| Compound | Space group | System | Functional | Result |
|---|---|---|---|---|
| HfPdCuIn | F-43m | +4.5% biaxial strain in the (110) plane | DFT-HSE06 | density of states within about 0.2 eV of the Fermi level 0.310 states/eV per atom; mean Fermi velocity 5.832 10⁵ m/s; energy relative to the unstrained cell 44.67 meV/atom; mean in-plane stress, positive in tension 8.322 GPa |
| trigonal WNbSiC3 | P3m1 | (10-10) biaxial strain, ε = +0.8% | PET-OMat-S (machine-learned potential) | lowest optical phonon at the zone centre (negative if imaginary) 62.81 cm⁻¹ |